{"compound": "CaTi2Ir2", "space_group": "I4/mmm, No. 139", "system": "pressure: 7.5 GPa", "method": "HSE", "remark": "without LO-TO splitting", "ω_max(Γ) [cm⁻¹]": 324}